Simulation summary

Within DFT (r2SCAN), TbLaC4 (#12) is found to have an atomic volume of 16 Å³ per atom.
Within r2SCAN+rVV10, 1T-Nb2CS2 (P-3m1) is found to have a density ρ of 5.41 g/cm3, a decomposition energy ΔE_d (compound minus competing phases) of 36 meV per atom, an E_coh of 6.53 eV atom⁻¹ and a total density of states (TDOS) at E_F of 0.29 per eV per atom.
RuW5Ta2 (#123) was studied in DFT (PBE), where its density ρ equals 17.57 g/cm3, its decomposition energy ΔE_d (compound minus competing phases) equals 8 meV per atom, its E_coh equals 8.26 eV atom⁻¹ and its total density of states (TDOS) at E_F equals 0.64 per eV per atom.
Within DFT (r2SCAN), HgNi3CsSe2 (#166) (remark: the magnetic order is undecided) is found to have a magnetic moment per atom of 0.1 μ_B/atom.